Computed values

* β-Si3N4(0001) with 6.0 NH2 and 6.0 NH per nm², reaction N-H* + N-SiH2(NEt2)* → (N)2SiH2* + HNEt2 (later ligand exchange; following N-H* + SiH2(NEt2)2 → N-SiH2(NEt2)* + HNEt2; the grafted Si is bonded to one NH of the surface), 1.50 nm² cell: ωB97M-V//r²SCAN+rVV10 with a CCSD(T) cluster correction (remark: not checked against measurements) overall reaction energy, products separated 0.66 eV, energy change of reaction up to the adsorbed products 0.24 eV, desorption energy of the gaseous product 0.42 eV
* gaseous GaBr2, name: gallium dibromide: ωB97X-D3(BJ) zero-point energy E$_{ZP}$ 0.042 eV
* methylated amorphous SiO2 (a model of SiOCH), with 2.8 Si-CH3 and 1.4 OH per nm², reaction Ru(dmbd)(CO)3 → Ru(dmbd)(CO)2* + CO (Ru(dmbd)(CO)3 = tricarbonyl(2,3-dimethylbutadiene)ruthenium) at a full inhibitor layer of (dimethylamino)trimethylsilane (bound by SiMe3(NMe2) + H* → SiC3H9* + C2H7N; 0.7 per nm²), 1.45 nm² cell: ωB97M-V//r²SCAN+rVV10 (remark: not checked against measurements; a product has no bond to the surface, and might desorb; one patch of a glass that a learned potential made; the slab may have a lower form) reaction energy before product desorption, relative to the separated reactants 0.71 eV, overall energy change of reaction from isolated reactants to isolated products 0.89 eV
* monoclinic HfO2 (space group P21/c), Mo on Hf's site, net spin 1 μB at charge +1 and 2 μB at charge 0: HISS (remark: such values missed their lab check) free-to-bound emission linewidth at 0 K (electron capture in charge state +1) 0.60 eV
* (01-12) surface of InF$_3$, reaction InCl3* → In vacancy + InCl3(g) at a top In atom (originally bonded to 6 F), 1.17 nm² cell: RPBE//r²SCAN+rVV10 (remark: not checked against measurements; a state may be metastable) desorption energy (E$_{des}$) of the etch product 1.43 eV
* acid dissociation [Al(HSO$_4$)(H$_2$O)$_5$]²⁺ ⇌ [Al(SO$_4$)(H$_2$O)$_5$]⁺ + H⁺ in water, ligand, in any protonation state: sulfate: LC-ωPBE-D3(BJ)/SMD//B3LYP-D4 with no outer waters and a literature proton hydration energy (remark: the same calculation in ωB97M-V/SMD missed its lab check; the method's mean absolute error on like measurements is 4.1 log units) ionisation constant pKa at 25 °C -7.9
* reaction SiH$_3$I* → SiH$_2$I* + H* on Ru/Si-terminated CsCl-type RuSi(110): r²SCAN+rVV10//rev-vdW-DF2 (remark: the same calculation in rev-vdW-DF2 missed its lab check; a pose with a barely broken bond is lower; it probably has a faster way to split) activation energy (E$_a$) relative to the adsorbed reactant state 0.39 eV
* CaNi$_2$As$_2$ (space group I4/mmm), r2SCAN structure: r²SCAN with spin–orbit coupling ρλ along the a axis at constant λ 14.6 ×10⁻¹⁶ Ω m², resistivity–mean free path product for transport along c, constant-λ approximation 9.47 ×10⁻¹⁶ Ω m², resistivity scaling figure of merit ρλ (constant-λ approximation, from orientation-averaged σ) 12.3 ×10⁻¹⁶ Ω m²
* Cu in place of one Mo atom 3.1 Å below the Si-terminated tetragonal MoSi2(112) surface: rev-vdW-DF2 (remark: this method missed its lab check on pure metals) substitutional formation energy E$_{form}$ (Cu supplied by solid copper, Mo removed to solid molybdenum) 2.37 eV, segregation energy E$_{seg}$ with respect to the same type of site at a depth of 5.0 Å (negative if this site is favoured) -0.48 eV
* gas-phase dissociation SiCpCl2⁺ → SiCpCl + Cl⁺: ωB97M-V//ωB97X-D3(BJ) (remark: not checked against measurements) dissociation energy (T = 0 K) 9.05 eV
* W (space group Im-3m), in biaxial tension in (100), equal strains in the plane, free along its normal: r²SCAN M$_{biaxial}$ (small-strain limit) 625 GPa
* the reaction RuCl4* → RuCl3* + Cl* on Al-terminated RuAl(100): rev-vdW-DF2 (remark: this method missed its lab check) activation energy (E$_a$) relative to the adsorbed reactant state 0.53 eV, apparent activation barrier, referenced to the gas-phase reactant -6.31 eV
* SiC (space group P6$_3$mc), 4H polytype, in shear on (10-10) along [-12-10], other stresses relaxed: GGA-PBEsol (remark: not checked against measurements) shear strain (engineering) at peak stress 28 %
* •N=Si2 center near the Si$_3$N$_4$ interface with polar GaN surfaces, 2.4 Å into the amorphous Si3N4 from interface 2, the N face, (000-1), of GaN against Si3N4, total charge +1, reaction: N-H + H on an anion → bare N + H2: HISS + transition-state theory with a kT/h prefactor (remark: one path at one site in one model; the atom ends bonded to another, not bare; not checked against measurements) log10 of the reverse-reaction rate per second with zero-point vibrational energy correction, 125 °C -1.7, log10 of the reverse-reaction rate per second with zero-point vibrational energy correction, 400 °C 4.5
* Si, complex of a H interstitial defect and a substitutional C atom (H$_\text{i}$–C$_\text{Si}$), in its lowest form at each charge: r²SCAN relaxation volume for q = -1, E$_F$ at the VBM -12.5 Å^3, relaxation volume for q = -1, E$_F$ at the CBM -9.7 Å^3, strain derivative of the defect formation energy, dE_f/dε, for biaxial tension in the (001) plane, q = -1, E$_F$ at the VBM 96 meV/%, strain derivative of the defect formation energy for uniaxial stress along [110] (tensile strain positive), charge state -1, E$_F$ at the VBM, minimum over defect orientations -27 meV/%, formation energy change per unit tensile strain under [110] uniaxial stress, highest value over orientations, q = -1, E$_F$ at the valence band maximum 117 meV/%
* YAG (Y$_3$Al$_5$O$_{12}$) (space group Ia-3d), Cl interstitial defect (Cl$_\text{i}$): r²SCAN (remark: a lower state may be missing; the guest may have taken a host atom's site) unpaired-spin count for q = -1 0.0
* isolated neutral B–Ge diatomic system, lowest electronic state found, classical scattering by the repulsive part of the potential, by centre-of-mass energy: scalar-relativistic ωB97M-V (remark: not checked against measurements) MTCS at 100 eV 2.07 Å², MTCS at 300 eV 1.11 Å², MTCS at 1000 eV 0.502 Å², MTCS at 3000 eV 0.200 Å²
* bare Ru(0001), reaction Ru(chd)(CO)3 → Ru(chd)(CO)2* + CO* (Ru(chd)(CO)3 = tricarbonyl(1,3-cyclohexadiene)ruthenium) at a full inhibitor layer of acetic acid (bound by AcOH → C2H3O2* + ½ H2; 7.6 per nm²), less one molecule per cell,, 1.57 nm² cell, gas at 10 Pa: transition-state theory on r²SCAN+rVV10 (remark: not checked against measurements; from a constrained structure, not a true saddle; the inhibitors move aside, over an unknown barrier; with estimated vibrations) log10 of the prefactor of the reaction from the adsorbed state in s⁻¹ at 250 °C 10.2, common logarithm of the forward reaction rate coefficient (per second, from the adsorbed state) at 250 °C -15.8
* the gas-phase dissociative electron attachment e⁻ + BiS → Bi⁻ + S: CCSD(T)//ωB97X-D3(BJ) (remark: not checked against measurements) thermodynamic threshold energy at 0 K 2.13 eV
* bixbyite In2O3 (space group Ia-3), interstitial H, charge +1, C1 symmetry, local vibrational mode: the 3rd highest of 4, a bend or wag of H across its bond to O: r²SCAN deuterium isotopic shift Δν in the harmonic approximation (D substituted for the defect H) -234.9 cm⁻¹, harmonic frequency ratio r = ω(H)/ω(D) for deuterium substitution of the defect's hydrogen 1.367, harmonic isotopic shift on replacing ¹⁶O with ¹⁸O at a site 0.99 Å from the defect's H -1.4 cm⁻¹
* antipolar orthorhombic (Pbca) HfO2 with Lu on 6.25% of the cation sites and Nb on 6.25% of the cation sites, stress-free, one quasi-random Hf28Lu2Nb2O64 cell: HSE06 on r²SCAN+rVV10 geometries (remark: not checked against measurements) energy difference from the polar Pca2_1 phase, E − E(Pca2_1) -11.3 meV per formula unit
* (111)-oriented TiSi$_2$ surface (space group Fddd), outer planes as cut: Si/Si/Si/Ti at depths of 0.0/0.3/1.2/1.5 Å, axes: 4.8 × 8.3 × 8.5 Å: optB88-vdW//rev-vdW-DF2 (remark: not checked against measurements; in this method the crystal is unstable against its neighbouring phases) surface formation energy (at mid-range chemical potentials) 1.9 J/m²
* the reaction IrCl(CO)2* → IrCl(CO)* + CO* on Al/Ir-terminated IrAl(110): rev-vdW-DF2 (remark: the barrier may be too low, as DFT didn't follow the whole path) Ir-C bond length in the transition state (breaking bond) 2.59 Å, imaginary frequency of the transition state (magnitude, rigid slab) 85 cm⁻¹, q$_{ads}$(TS), net Bader charge -1.14 e, change in forward activation energy on including zero-point energy -0.01 eV
* isolated neutral Nb–Pd diatomic system, lowest electronic state found, positive if the Pd end is positive: scalar-relativistic r²SCAN dipole moment at a separation of 0.7 Å -3.80 D, dipole moment at a separation of 0.8 Å -3.79 D, dipole moment at a separation of 0.9 Å -4.03 D, dipole moment at a separation of 1 Å -4.27 D, dipole moment at a separation of 1.1 Å -3.11 D, dipole moment at a separation of 1.2 Å -0.65 D